Formula; Symmetry; System; Method; Remark; Width-normalized ballistic conductance at ΔE_F = -0.2 eV [G₀/nm]; Width-normalized ballistic conductance at ΔE_F = -0.1 eV [G₀/nm]; Width-normalized ballistic conductance at ΔE_F = +0.1 eV [G₀/nm]; Width-normalized ballistic conductance at ΔE_F = +0.2 eV [G₀/nm]
cubic CTa; Fm3̄m; unsupported (100) film with a thickness of 0.45 nm, made, 2-atomic-layer film with current flowing along [001] at 300 K; PBEsol on rescaled r²SCAN geometries; not checked against measurements; 5.29; 5.39; 6.05; 6.07